DFT results

RPBE//rev-vdW-DF2 gives CH3N(CH3)NH* dissociation into N(CH3)2* + NH* on the nitrogen-terminated (10-11) surface of ε-TaN an activation energy (Ea) relative to the adsorbed reactant state of 0.04 eV.
RPBE at r²SCAN's lattice predicts that Ca on Hf's site next to interstitial H in monoclinic HfO2 in P21/c (charge -1, C1 symmetry) has a length of the defect's H-O bond of 1.007 Å and a H···O distance from the defect H atom to the nearest acceptor it points toward of 1.67 Å.
r2SCAN predicts that a vacancy of Cu in θ-CuAl2 in I4/mcm (remark: not checked against measurements) has a defect relaxation volume of -5.9 Å³, a dE_f/dε for biaxial strain in the (001) plane, tension positive of 47 meV/% and a formation energy change per unit tensile strain under [100] uniaxial stress of 15 meV/%.
HSE06 gives C15 Bi2Rb (r2SCAN structure) (remark: without dispersion, so weakly bound layers or chains may lie too far apart) an average Fermi velocity of 12.9 ×10⁵ m/s.